Computed values

With r²SCAN+U shifted to the HSE06 gap, we obtain for Ba2ZnFe2F14 (space group Pc) a long-wavelength index of refraction of 1.80, a high-frequency relative permittivity of 3.27, a n at 589 nm of 1.60, a Δn (long-wavelength limit) of 0.396, a Δn at 589 nm of 0.234 and a threshold energy for direct absorption of 1 per micrometer of 1.80 eV.
Calculations on Cu(O2)F2 (space group C2/m) with r²SCAN+rVV10 shifted to the HSE06 gap yield a long-wavelength index of refraction of 1.51, a high-frequency relative permittivity of 2.28, a n at 589 nm of 1.53, a Δn (long-wavelength limit) of 0.198, a Δn at 589 nm of 0.206 and an Abbe number V_d of 39.
With r²SCAN+U shifted to the HSE06 gap, we obtain for VMgO₃ (space group P-1) a long-wavelength index of refraction of 2.12, a high-frequency relative permittivity of 4.49, a n at 589 nm of 2.19, a Δn (long-wavelength limit) of 0.285, a Δn at 589 nm of 0.332 and an Abbe number V_d of 16.
Calculations on Pu₂NpCs₂Se₆ (space group C2/m) with r²SCAN+rVV10 shifted to the HSE06 gap yield a long-wavelength index of refraction of 2.33, a high-frequency relative permittivity of 5.47, a n at 589 nm of 3.17, a Δn (long-wavelength limit) of 0.374, a Δn at 589 nm of 1.529 and a threshold energy for direct absorption of 1 per micrometer of 1.88 eV.
With r²SCAN+rVV10 shifted to the HSE06 gap, we obtain for PuNp₂Rb₃S₆ (space group C2/m) a long-wavelength index of refraction of 2.45, a high-frequency relative permittivity of 6.04, a n at 589 nm of 2.23, a Δn (long-wavelength limit) of 0.500, a Δn at 589 nm of 0.051 and a threshold energy for direct absorption of 1 per micrometer of 1.66 eV.
Calculations on Na3Pu2SbSe6 (space group C2/m) with r²SCAN+rVV10 shifted to the HSE06 gap yield a long-wavelength index of refraction of 2.49, a n at 589 nm of 2.67, a Δn (long-wavelength limit) of 0.233, a Δn at 589 nm of 0.325 and a threshold energy for direct absorption of 1 per micrometer of 2.50 eV.
With r²SCAN shifted to the HSE06 gap, we obtain for FeBaAsF (space group P4/nmm) a long-wavelength index of refraction of 2.77, a high-frequency relative permittivity of 7.74, a n at 589 nm of 3.24, a Δn (long-wavelength limit) of 0.666, a Δn at 589 nm of 0.971 and a threshold energy for direct absorption of 1 per micrometer of 1.73 eV.
Calculations on Mn₃CoMgO₈ (space group Cm) with r²SCAN+U shifted to the HSE06 gap yield a long-wavelength index of refraction of 2.36, a high-frequency relative permittivity of 5.59, a n at 589 nm of 2.73, a Δn (long-wavelength limit) of 0.099, a Δn at 589 nm of 0.100 and a threshold energy for direct absorption of 1 per micrometer of 1.99 eV.
Calculations on CoNiAg₂F₇ (space group Imma) with r²SCAN+U shifted to the HSE06 gap yield a long-wavelength index of refraction of 1.86, a high-frequency relative permittivity of 3.48, a n at 589 nm of 2.03, a Δn (long-wavelength limit) of 0.335, a Δn at 589 nm of 0.925 and a threshold energy for direct absorption of 1 per micrometer of 1.98 eV.